Simulation summary

formula  symmetry  system  theory  remark  result
Zr6IrTe2 (zirconium iridium telluride)  #157  neutral Te monovacancy, relative to the pure elements, supercell of 27 atoms  HSE06  doubtful: it includes the strain energy of another functional's geometry  formation energy 4.72 eV
HgSnS  P3m1  -  HSE12  -  electron effective mass m* 0.23 m_0
intermetallic V2MnOs  #123  -  PBEsol+DMFT  -  calculated energy band gap 0.00 eV
PbNbO3  Pm-3m  neutral O vacancy, 40-atom cell, from the pure elements  r2SCAN  -  formation energy 4.46 eV
intermetallic Ti2NiPd5  #139  -  MACE-MPA-0 (machine-learned potential)  -  transverse acoustic velocity vT in polycrystalline form 3.147 km s⁻¹; elastic-constant Debye temperature TD 427.0 K
Rb2NaMnH6 (rubidium sodium manganese hydride)  #164  (11-20)-oriented surface, d_slab = 8.9 Å  HSE06  -  EA 1.69 eV
Ag2MoBr6 (silver molybdenum bromide)  -  neutral Mo antisite on the Ag site in a sheet, cell size N_atoms = 36  LDA  -  mean density of states in a window of roughly ±0.4 eV centred on EF 0.429 states/eV per atom; near-EF spin polarization 90.26 %; net spin magnetization integrated over the cell 13 μ_B; maximum spin magnetic moment on a single atom 2.544 μ_B
Mg2Zn4S3Se3  Pm  Cl substituting for Se (site 3 of 3), 1 in 6  PBEsol  -  substitution energy E_sub 1.07 eV
Cu2ZnGeTe4  I-4  S substituting for Te, 1 in 16  vdW-DF-C09  -  calculated largest energy gap near the Fermi level 0.334 eV; calculated highest occupied to lowest unoccupied eigenvalue gap 0.000 eV
Mg3SSe2  #9  -  SCAN  -  calculated largest energy gap near the Fermi level 3.479 eV; calculated highest occupied to lowest unoccupied eigenvalue gap 3.479 eV
Si4GeCSn2  #6  -  PET-OMat-S (machine-learned potential)  -  G_VRH 34.76 GPa; Young's modulus (Voigt–Reuss–Hill average) 90.20 GPa; Γ-point frequency of the computational cell's topmost phonon branch 570.6 cm-1; Poisson's ratio (Voigt–Reuss–Hill average) 0.297; Vickers hardness HV from an empirical formula 5.249 GPa; longitudinal sound speed in the polycrystalline material 5.346 km s⁻¹
intermetallic Au3InAl(010) slab  #11  d_slab = 4.3 Å  LDA  -  mean density of states in a window of roughly ±0.2 eV centred on EF 0.466 states/eV per atom